Calculated properties

Compound; Functional; Theoretical excess of the least direct gap over the band gap by G0W0, before the exciton [eV]
rutile stannic oxide; G0W0 from r²SCAN; 0.00